Simulation summary

CNH₂(ads) → CNH(ads) + H(ads) on the Ru(10-15) surface; RPBE//rev-vdW-DF2; activation barrier from the adsorbed reactant 0.89 eV
MoO₂Br₂(ads) → MoO₂Br(ads) + Br(ads) on the Mo(110) surface; optB88-vdW//rev-vdW-DF2 (remark: the same calculation in rev-vdW-DF2 missed its lab check; it probably has a faster way to split); activation barrier from the adsorbed reactant 0.25 eV; energy of the transition state relative to the gas-phase reactant -5.12 eV